When the iridium tin sulfide IrSnS [P2₁/c] is calculated with BLYP (remark: doubtful: it includes the strain energy of another functional's geometry), the formation enthalpy is -0.28 eV atom⁻¹.